We ran PBE on Y3V8MnGe10 (Cm) and found that its enthalpy of formation is -0.41 eV atom⁻¹.